Au at the bcc Mo Σ17 (530)[001] symmetric tilt grain boundary, substituting on the most open Mo site, one solute atom per 0.87 nm² | r2SCAN (remark: this method missed its lab check) | segregation energy from a substitutional site in bulk Mo (negative if bound) -0.97 eV